Simulation summary

Compound & Case & Method & Remark & Transition level above valence band of amorphous InGaZnO4 (+1/0) [eV] \\
\hline
C substituting for O, with H added, near the a-SiO₂/a-InGaZnO₄ interface & 1.7 Å from interface 1 on the amorphous InGaZnO₄ side & r2SCAN & one site in one model; one charge is only metastable; the passivant doesn't stay bonded at the defect; includes a wider rearrangement of the stack; its depth differs with its charge; the same calculation in HSE06 missed its lab check & 1.69 \\